Computed values

| Compound | Space group | Case | Theory | Remark | Result |
|---|---|---|---|---|---|
| gaseous GeOF | - | name: fluorooxogermanium | G0W0@ωB97X-D3(BJ)//ωB97X-D3(BJ) | not checked against measurements | binding energy of occupied level 13 (counted from the highest, with levels of like energy grouped) 36.6 eV |
| amorphous indium gallium zinc oxide with an atomic ratio of In:Ga:Zn = 2:1:3 | - | O atom (bonded to 1 In, 1 Ga and 1 Zn; to 2 In, 1 Ga and 1 Zn without the defect; 2.65 Å from the defect) at interstitial H (charge -1; as H on metal; nearest metals Ga at 1.6 Å, In at 2.1 Å, In at 2.9 Å, Zn at 3.4 Å and Ga at 3.7 Å) | HSE06 on r²SCAN geometries | such values missed their lab check; a learned potential made the glass; usually not the lowest form at this charge; includes a lasting rearrangement of the glass | quadrupole coupling C_Q of ¹⁷O 3.70 MHz |
| cubic PtAl2 | No. 225 | S(i) migration, S_Pt at rest (Pt ejected), p(S2) = 1 bar, infinite dilution, compound formation suppressed | PBEsol + harmonic transition-state theory on rescaled r²SCAN geometries and vibrations | not checked against measurements; the lowest interstitial has a host atom off its site, which may take a high barrier to reach; in the undisturbed crystal it would dissolve less, bind to vacancies much more strongly and perhaps move faster; beyond the dilute limit, so only a formal value | log10 of the permeability in atoms/(m s) (100 °C) 1.5; log10 of the permeability in atoms/(m s) (400 °C) 8.8; log10 of the permeability in atoms/(m s) (800 °C) 12.2 |
| bulk FeF3 | R-3c | etch reaction FeF3(s) + 3 Hhfac(g) → Fe(hfac)3(g) + 3 HF(g) | HSE06-D3(BJ)//r²SCAN+rVV10 | only r2SCAN+rVV10 has a lab check's verdict; another spin state is close in energy | overall reaction energy per atom removed 1.14 eV |